Simulation summary

Q: What does r²SCAN give for an O atom (bonded to 2 In, 1 Ga and 1 Zn; 3.29 Å from the defect) at interstitial H (charge -1; as a hydroxyl; nearest metals Ga at 2.2 Å, Zn at 2.4 Å, In at 2.7 Å, Ga at 2.8 Å and Zn at 2.9 Å) in amorphous InGaZnO4 of low density (5.53 g/cm³) (remark: not checked against measurements; a learned potential made the glass; metals trap two of the electrons, and in HSE06 such forms are almost never as stable as charge +1; includes a lasting rearrangement of the glass; without the cell's charged background, about 0.2 eV higher per unit of positive charge; with the core hole its sign may differ)?
A: The initial-state O 1s binding-energy shift (relative to its element's mean in the defect-free film) is 0.51 eV and the initial-state O 1s binding-energy shift (relative to the same atom without the defect) is 0.26 eV.